Simulation summary

| compound | space group | system | functional | remark | result |
|---|---|---|---|---|---|
| Sn₂Zn₂P₃Sb | C2, monoclinic | Se_Sb center, 1 out of 4 | GGA-PBEsol | - | substitution energy -0.3 eV |
| AgBa₈As₅ | I4̄, tetragonal | Ag_As[0] center (site 1 of 2), 28-atom supercell, elemental reference states | MACE-MPA-0 (machine-learned potential) | - | formation energy 2.1 eV |
| Pd₂MnO₆ | P3̄1m, trigonal | - | rVV10 | - | electron effective mass 0.69 m_e |
| IrCaO₃ | Cmcm, orthorhombic | Se_O center (4-fold site), 1 out of 18 | LDA | doubtful: it includes the strain energy of another functional's geometry | substitution energy 5.9 eV |
| SrLaGa2 | P21/m | (010) surface, 6.5 Å film | GGA-PBEsol | - | work function 3.0 eV |
| InK₃Br₄ | I4/mmm, tetragonal | - | LDA | - | shear modulus (Hill average) 10.12 GPa; Young's modulus (Hill average) 26.68 GPa; elastic constant C11 59.58 GPa; elastic constant C12 6.73 GPa; elastic constant C13 7.07 GPa; elastic constant C33 59.15 GPa |
| ThNa₂P₂ | P3̄m1, trigonal | - | SevenNet-0 (machine-learned potential) | - | bulk modulus 45 GPa |
| AgAl7 | R-3m | - | MACE-MPA-0 (machine-learned potential) | - | elastic constant C44 27.75 GPa; Poisson's ratio (Hill average) 0.353; longitudinal speed of sound in a polycrystal 5.727 km/s; transverse speed of sound in a polycrystal 2.732 km/s; elastic Debye temperature 358.7 K |
| HfPtGe | P-62m | (10-10) surface, 11.6 Å film | r2SCAN-L | - | density of states within about 0.2 eV of the Fermi level 0.659 states/eV per atom |
| Pb₂SnFe₂V | Amm2, orthorhombic | - | r²SCAN | - | density of states within about 0.4 eV of the Fermi level 0.585 states/eV per atom; spin polarisation near the Fermi level 1.53 %; largest spin moment on one atom 2.692 μB; energy of mixing from VFe2Sn3 and VFe2Pb3 in the Cmmm structure -2.189 meV/atom |
| CuBe₃Se₂Te₂ | C2, monoclinic | - | r²SCAN | - | density of states within about 0.4 eV of the Fermi level 0.460 states/eV per atom; energy of mixing from Be2SeTe and Cu2SeTe in the I-42d structure 47.45 meV/atom |
| Nb₃TaAsP₃ | Cm, monoclinic | Ge_P center (site 5 of 6), 1 out of 12 | r²SCAN | - | lattice constant a 15.31 Å; lattice constant b 3.391 Å; lattice constant c 12.01 Å; mean distance from the doped site to its 6 nearest neighbours 2.601 Å; change in volume per atom 0.708 % |